According to PET-MAD-S 1.6 (machine-learned potential), CaMo2O5 [P21/m] (-1.5% biaxial strain in the (100) plane) has an E_strain of 4.763 meV/atom and a mean in-plane normal stress in the tension-positive convention of -3.904 GPa.
At the GGA-PBEsol level, In2SbGaAlAs5 [Cm] (under uniaxial strain of +1.5% in the [001] direction) shows an E_strain of 0.931 meV/atom and an axial stress under uniaxial loading (tensile positive) of 0.767 GPa.
According to r2SCAN+D3(BJ)-ATM, Hf3SnO8 [I-42m] ((001) biaxial strain, ε∥ = +3.6%, ε⊥ = 0) has an E_strain of 50.91 meV/atom and a mean in-plane normal stress in the tension-positive convention of 18.84 GPa.
According to r2SCAN+rVV10, K2HgSnSe4 [I-42m] ((001)-plane biaxial strain: -1.5%) has an E_strain of 2.414 meV/atom and a mean in-plane normal stress in the tension-positive convention of -0.891 GPa.
According to MS-PBEl, Sc2O2Se [P-3m1] (under uniaxial strain of -2% in the [0001] direction) has an E_strain of 3.700 meV/atom and an axial stress under uniaxial loading (tensile positive) of -3.843 GPa.
According to MACE-MPA-0 (machine-learned potential), Rb2In2PbSn [P4mm] (+5.4% shear strain between [001] and [110]) has an E_strain of 2.121 meV/atom and a tangential stress of 0.341 GPa.
According to GGA-PBEsol, 4H-zinc sulfide [P6_3mc] (under uniaxial strain of +2% in the [11-20] direction) has an E_strain of 2.203 meV/atom and an axial stress under uniaxial loading (tensile positive) of 1.833 GPa.
At the GGA-PBEsol level, Sr2ZnO2Br2 [C2/m] ((100) biaxial strain, ε∥ = +1%, ε⊥ = 0) shows an E_strain of 1.235 meV/atom and a mean in-plane normal stress in the tension-positive convention of 0.905 GPa.
According to MACE-MPA-0 (machine-learned potential), K2YO6I [Fm-3m] ((001) biaxial strain, ε∥ = +3%, ε⊥ = 0) has an E_strain of 20.46 meV/atom and a mean in-plane normal stress in the tension-positive convention of 6.833 GPa.
At the GGA-PBEsol level, barium zincate [P3_121] (under uniaxial strain of -2% in the [1-100] direction) shows an E_strain of 1.789 meV/atom and an axial stress under uniaxial loading (tensile positive) of -1.733 GPa.
At the GGA-PBEsol level, rock-salt MgSe [Fm-3m] (-2% uniaxial strain along [111]) shows an E_strain of 3.009 meV/atom and an axial stress under uniaxial loading (tensile positive) of -2.102 GPa.
At the SOGGA level, Ga3AlSb4 [Amm2] (under uniaxial strain of +1.2% in the [001] direction) shows an E_strain of 0.696 meV/atom and an axial stress under uniaxial loading (tensile positive) of 0.699 GPa.
According to GGA-PBEsol, Li2HgSnSeTe3 [Cm] (under uniaxial strain of +0.8% in the [010] direction) has an E_strain of 0.228 meV/atom and an axial stress under uniaxial loading (tensile positive) of 0.302 GPa.
At the DFT-LDA level, Sr2RuH6 [Fm-3m] ((001) biaxial strain, ε∥ = +3%, ε⊥ = 0) shows an E_strain of 8.170 meV/atom and a mean in-plane normal stress in the tension-positive convention of 3.766 GPa.
At the DFT-LDA level, β-vanadium pentoxide ((001)-plane biaxial strain: +2.4%) shows an E_strain of 11.20 meV/atom and a mean in-plane normal stress in the tension-positive convention of 6.720 GPa.
According to r2SCAN+D3(BJ), Ca2Al2Se5 [P-3m1] ((0001) biaxial strain, ε∥ = +1.5%, ε⊥ = 0) has an E_strain of 4.018 meV/atom and a mean in-plane normal stress in the tension-positive convention of 1.618 GPa.
At the PET-OMat-S (machine-learned potential) level, Nb2IrPt5 [I4/mmm] (under uniaxial strain of -3% in the [100] direction) shows an E_strain of 13.69 meV/atom and an axial stress under uniaxial loading (tensile positive) of -10.01 GPa.
According to r2SCAN+D3(BJ), 1T-HfSe2 [P-3m1] (-0.5% uniaxial strain along [0001]) has an E_strain of 0.103 meV/atom and an axial stress under uniaxial loading (tensile positive) of -0.190 GPa.
According to rigid-ion Morse (force field), MgZn5O6 [P-3m1] (+1% strain along [0001], no Poisson relaxation) has an E_strain of 0.977 meV/atom and an axial stress under uniaxial loading (tensile positive) of 3.415 GPa.
According to DFT-LDA, CuPN2 [I-42d] ((110)-plane biaxial strain: -2.4%) has an E_strain of 16.00 meV/atom and a mean in-plane normal stress in the tension-positive convention of -11.73 GPa.
At the r²SCAN level, Ag2HgGeTe4 [I-42m] ((100) biaxial strain, ε∥ = +1.5%, ε⊥ = 0) shows an E_strain of 3.990 meV/atom and a mean in-plane normal stress in the tension-positive convention of 1.278 GPa.
At the PET-OMat-S (machine-learned potential) level, PtNi5 [P-6m2] (+1.5% biaxial strain in the (0001) plane, other dimensions held) shows an E_strain of 7.949 meV/atom and a mean in-plane normal stress in the tension-positive convention of 6.854 GPa.
At the PET-OMat-S (machine-learned potential) level, orthorhombic barium disilicide (+1.5% strain along [001], no Poisson relaxation) shows an E_strain of 1.035 meV/atom and an axial stress under uniaxial loading (tensile positive) of 0.742 GPa.
At the SevenNet-l3i5 (machine-learned potential) level, ilmenite-type sodium manganese trichloride ((11-20) biaxial strain, ε∥ = +3%, ε⊥ = 0) shows an E_strain of 7.422 meV/atom and a mean in-plane normal stress in the tension-positive convention of 1.516 GPa.
According to Stillinger-Weber (force field), CdZnSSe [P3m1] ((0001)-plane biaxial strain: -0.8%) has an E_strain of 1.301 meV/atom and a mean in-plane normal stress in the tension-positive convention of -1.094 GPa.
According to GGA-PBEsol, InGaAl2N4 [P-42m] ((110)-plane biaxial strain: +1.6%) has an E_strain of 6.727 meV/atom and a mean in-plane normal stress in the tension-positive convention of 5.759 GPa.
At the PET-OMat-S (machine-learned potential) level, SnSiO4 [I-4] (under uniaxial strain of -2.4% in the [100] direction) shows an E_strain of 1.186 meV/atom and an axial stress under uniaxial loading (tensile positive) of -0.851 GPa.
At the DFT-LDA level, MgCdZn2O4 [I-4m2] ((001)-plane biaxial strain: +3%) shows an E_strain of 15.49 meV/atom and a mean in-plane normal stress in the tension-positive convention of 7.553 GPa.
At the MACE-MPA-0 (machine-learned potential) level, Ba3Lu2O7 [I4/mmm] (+1% biaxial strain in the (110) plane) shows an E_strain of 1.483 meV/atom and a mean in-plane normal stress in the tension-positive convention of 1.353 GPa.
At the PET-OMAD-S+D3(BJ) (machine-learned potential) level, γ-gallium selenide (+4.5% [11-20]/[1-100] shear strain) shows an E_strain of 5.098 meV/atom and a tangential stress of 1.584 GPa.
At the MACE-MPA-0 (machine-learned potential) level, LaCeIr2Ga6 [Amm2] ((001)-plane biaxial strain: +2%) shows an E_strain of 2.999 meV/atom and a mean in-plane normal stress in the tension-positive convention of 1.139 GPa.
At the DFT-LDA level, AgAlSe2 [P3m1] (-1.5% biaxial strain in the (0001) plane, other dimensions held) shows an E_strain of 4.974 meV/atom and a mean in-plane normal stress in the tension-positive convention of -2.626 GPa.